Computed values

- monoclinic ordered ZrS0.5Se0.5Te [Pm, No. 6], freestanding sheet, 1 ML: r2SCAN+rVV10+SOC (remark: doubtful: it includes the strain energy of another functional's geometry) E$_{form}$ -1.30 eV atom⁻¹
- Zr$_2$Co$_2$Sn, (100)-cut slab, about 11 Å thick (on the ordered crystal's own axes), with Mn for the outermost Co: PBEsol net magnetic moment μ 0.47 Bohr magnetons per atom
- Hf$_2$Pd$_3$Ag [P4mm], (110) surface plane, 9.7 Å film: r²SCAN work function φ 4.30 eV
- Mg$_2$Si [Pnma], (010) surface plane, 8.3 Å film: HSE06 (remark: doubtful) calculated smallest direct gap 0.307 eV [experiment: bulk Mg2Si (Fm-3m): smallest direct gap = 2.17 eV]
- BaRu$_2$O$_6$ [Pbam], (100) surface plane, 9.0 Å film: SCAN+rVV10 (remark: doubtful: it includes the strain energy of another functional's geometry) surface energy σ 1.04 J m⁻²
- MgAu$_5$As [P4/mmm], neutral arsenic vacancy (VAs), 28-atom cell: r²SCAN average outward relaxation of the first-neighbor shell around the defect -0.122 Å, displacement d$_{max}$ of the most displaced host atom 0.133 Å
- CaPbSn2TeS3 [C2/m]: r²SCAN (remark: doubtful: the cell and its end members may not have kept one structure) alloy formation enthalpy from the Imma parent compounds CaPbSn$_2$Te$_4$ and CaPbSn$_2$S$_4$ 80.66 meV/atom
- CaTlBr$_3$, 2D sheet: HISS calculated largest spacing between adjacent energy levels near the Fermi level 5.069 eV, calculated HOMO-LUMO gap 5.069 eV